First-principles data

Formula  Space group  System  Method  Theoretical band-gap energy [eV]
KLaZrTiO6  F-43m  -  r²SCANh  3.61
MoW₃Nb  Fmm2  at 6 GPa  PBEsol  0.00
AlGa₂Ni₄Lu  R3̄m  -1% biaxial strain in the (10-10) plane  HISS+SOC  0.00
titanium monoantimonide (TiSb)  P2₁3  on the lattice of ZrSb  optB88-vdW  0.00